DFT results

Ca2TeF2 (P-3m1) ((11-20)-plane biaxial strain: -1.5%, cell clamped out of plane) was studied in PBEsol, where its mean electron mass equals 0.55 electron masses.
Within r2SCAN, Zn2Co2Ce3 (C2/m) (at p = 6 GPa) is found to have a density of states within about 0.2 eV of the Fermi level of 1.306 states/eV per atom.
CsPbBr3 (R-3c) was studied in r²SCAN-L, where its energy relative to the Pnma structure equals 15.85 meV/atom.
FePt3 (I4/mmm) (+0.75% biaxial strain in the (001) plane) was studied in LDA, where its orbital moment of the most magnetic element equals 0.095 μB, its energy relative to the unstrained cell equals 1.460 meV/atom and its mean in-plane stress, positive in tension equals 2.326 GPa.